DFT-HSE06 gives a two-dimensional crystal of plumbous oxide a CBM depth below vacuum of 1.78 eV.